Crystal	Symmetry	System	Theory	Result	observed
CaCl2	Pbca	-	DD-RSH-CAM	calculated bandgap 8.95 eV	CaCl2 (Pnnm): band gap 10.5 eV (single crystal, XPS and quantum yield)
orthorhombic Li2PbO2 (lithium lead oxide)	Pmn21, #31	spin-unpolarized	r²SCAN	volume 13.8 Å³ per atom	-